First-principles data

With r2SCAN on HSE06 geometries, we obtain for V_Al in corundum (alumina) (charge 0, spin 3/2, about C3 symmetry, nucleus: Al with 6 O at 1.84 to 1.99 Å, 1.87 Å from the atom with the most spin, mean of 3 alike) (remark: the ground state is unsure; the isotropic part lacks core polarization) an a_iso(²⁷Al) of -6.46 MHz and a ²⁷Al anisotropic hyperfine constant b (A∥ = a + 2b) of 0.35 MHz.

Calculations on a H_i-C_N pair in aluminum nitride (AlN) (charge -1, spin 1/2, about Cs symmetry, nucleus: Al with 3 N at 1.90 to 1.92 Å and 1 C at 1.92 Å, 3.64 Å from the atom with the most spin) with HSE06 (remark: this charge is never the stable one; the isotropic part lacks core polarization) yield an a_iso(²⁷Al) of 171 MHz and a ²⁷Al anisotropic hyperfine constant b (A∥ = a + 2b) of 12.1 MHz.